Cr2 Ga1 O8 Rb1 (space group C2/m), F at the O position, site multiplicity 4, Wyckoff letter i, coordinates 0.32, 0, 0.88 by r2SCAN with HSE06 band edges (remark: further charges may be stable) → emission width at 300 K (hole capture at charge 0) 0.66 eV
O1 Se3 Te1 (space group P1), Se-site vacancy, 1a (0.12, 0.56, 0.36) by r2SCAN+rVV10 with HSE06 band edges (remark: further charges may be stable; From another starting structure this defect rearranged the whole cell, so a lower form exists, its energies are upper limits, and its levels may be wrong) → transition level above valence band (+2/0) 0.23 eV, transition level below conduction band (+2/0) 1.61 eV, transition level above valence band (0/-2) 0.98 eV, transition level below conduction band (0/-2) 0.86 eV